[DFT-HSE06] diamond cubic Si (Fd-3m), S on Si's site next to interstitial N, charge 0, spin 1/2, about Cs symmetry, nucleus: Si with 1 S at 2.34 Å and 3 Si at 2.34 to 2.36 Å, with the most spin, mean of 2 alike (remark: the cell is far too small for this state; the isotropic part lacks core polarization): ²⁹Si A-tensor principal component of least magnitude = -34.0 MHz, intermediate-magnitude principal value of the ²⁹Si hyperfine tensor = -34.3 MHz, ²⁹Si A-tensor eigenvalue of greatest magnitude = -58.3 MHz
[DFT-HSE06] sinoite (Si2N2O), Mn incorporated on the Si sublattice, charge 0, spin 3/2, about C1 symmetry, nucleus: Si with 1 O at 1.62 Å and 3 N at 1.72 to 1.73 Å, 2.97 Å from the atom with the most spin (remark: the isotropic part lacks core polarization): ²⁹Si A-tensor principal component of least magnitude = -6.07 MHz, intermediate-magnitude principal value of the ²⁹Si hyperfine tensor = -6.36 MHz, ²⁹Si A-tensor eigenvalue of greatest magnitude = -8.82 MHz